Simulation summary

| Crystal | Symmetry | System | Theory | Result | experiment |
|---|---|---|---|---|---|
| TaSr₂NO₃ | Cmcm, #63 | (010) biaxial strain, ε = -2.4% | r²SCAN | lattice parameter a 12.20 Å; b-axis length 5.887 Å; c-axis length 5.581 Å; calculated density 6.928 g/cm³; mean NN distance 2.112 Å; shortest bond length from Sr to its first coordination sphere 2.385 Å | - |
| GaInZrSc | P4mm, #99 | - | r²SCAN | lattice parameter a 3.096 Å; c-axis length 8.462 Å; calculated density 6.568 g/cm³; mean NN distance 2.960 Å | - |
| Al4NP2As | Pmm2 | -1% uniaxial strain along [001] | r²SCAN | lattice parameter a 3.741 Å; b-axis length 3.744 Å; c-axis length 10.19 Å; calculated density 3.012 g/cm³; mean NN distance 2.230 Å; shortest bond length from As to its first coordination sphere 2.387 Å | - |
| digallium tritelluride | I4₁md, #109 | (001) biaxial strain, ε = -1.5% | r²SCAN | lattice parameter a 7.631 Å; c-axis length 11.99 Å; calculated density 4.968 g/cm³; mean NN distance 2.595 Å; shortest bond length from Te to its first coordination sphere 2.571 Å; d_max from Te to its first coordination shell 2.669 Å | unstrained Ga2Te3 (sphalerite, F-43m): density 5.75 g/cm³ |